{"compound": "InTe (110)/DyNiSb (110)", "method": "r2SCAN+rVV10", "shortest distance across [Å]": 2.66, "interface dipole [eV]": 0.91}
{"compound": "fcc Co (111)/K2S (111)", "method": "r2SCAN+rVV10", "shortest distance across [Å]": 3.20, "interface dipole [eV]": 2.00}
{"compound": "ZrH2 (101)/BaTiF6 (11-20)", "method": "r2SCAN+rVV10", "shortest distance across [Å]": 2.16, "interface dipole [eV]": -0.90}
{"compound": "La10Si8O3 (10-10)/SnNb2O6 (100)", "method": "r2SCAN+rVV10", "shortest distance across [Å]": 2.34, "interface dipole [eV]": -1.32}